Computed values

DFT-PBE gives a PbSn4Se5(100) slab (I4/mmm, no. 139) (6.3-Å-thick slab) (remark: doubtful: it includes the strain energy of another functional's geometry) a surface energy γ of 0.44 J/m².

DFT-PBEsol predicts that an Au3Mg2(0001) slab (P-3m1, no. 164) (16.8-Å-thick slab) has a surface energy γ of 0.78 J/m².

PET-OMAD-S (machine-learned potential) predicts that a WSiC2(11-20) slab (R3m, no. 160) (6.2-Å-thick slab) has a surface energy γ of 2.24 J/m².

DFT-PBE gives a zinc-blende aluminum phosphide(110) slab (F-43m, no. 216) (7.7-Å-thick slab) a surface energy γ of 0.88 J/m².